hexagonal CaZnSi(11-20) surface [No. 194], 8.4 Å thick | DFT-LDA | IP 3.37 eV
orthorhombic Mg2MnSe3(100) surface [No. 44], 8.4 Å thick | DFT-LDA (remark: not the ground state) | IP 5.61 eV
triclinic CsLiCdO2(010) surface [No. 2], 16.9 Å thick | HSEsol | IP 4.41 eV
orthorhombic MgZn2Se2Te(100) surface [No. 44], 4.1 Å thick | DFT (PBEsol) | IP 5.87 eV
scheelite-type ScVO4 [I41/a], (001) surface, 10.5 Å film | PBEsol+U | IP 7.73 eV
monoclinic KAuCdS2(010) surface [No. 13], 21.4 Å thick | r2SCAN+rVV10 | IP 5.07 eV
Ba2GeNAs [P21/m], (010) surface, 6.3 Å film | HSE12 | IP 3.02 eV
hexagonal Zn3SeTe2(10-10) surface [No. 186], 10.9 Å thick | HSE12 | IP 5.89 eV
monoclinic Ba2GeO2S2(010) surface [No. 11], 6.1 Å thick | DFT (PBEsol) | IP 5.42 eV
cubic CaCuBi(110) surface [No. 216], 4.7 Å thick | HSE06 hybrid DFT | IP 3.00 eV
CoSnF6 [R-3], (10-10) surface, 6.0 Å film | WC | IP 6.81 eV
monoclinic W5S7Se3 [No. 8], 2D sheet, 2L | HSE06+D3(BJ) (remark: doubtful) | IP 5.42 eV
trigonal SrMn2F6(10-11) surface [No. 162], 3.5 Å thick | DFT (PBEsol) | IP 4.51 eV
trigonal InMnGaF6(11-20) surface [No. 149], 5.4 Å thick | HSE06 hybrid DFT | IP 6.70 eV
ZrSHBr [R3m], sheet, 2 layers | DFT-LDA (remark: doubtful) | IP 6.84 eV
AcCN2F [P21/m], (010) surface, 8.2 Å film | r2SCAN+SOC | IP 4.86 eV